- lead manganese titanium oxide (Pb18MnTiO22) [No. 79], (100) slab: r2SCAN+rVV10 surface energy σ 0.68 J m-2
- hafnium tin sulfide (HfSn15S32) [No. 166], (21-31) slab: DFT-r2SCAN (remark: may be polar) surface energy σ 0.46 J m-2
- Nb2W3Mo2 intermetallic [No. 166], (10-11) slab: DFT-r2SCAN surface energy σ 3.29 J m-2
- calcium tin nitride (Ca2SnN2) [No. 135], (110) slab: DFT-r2SCAN surface energy σ 0.75 J m-2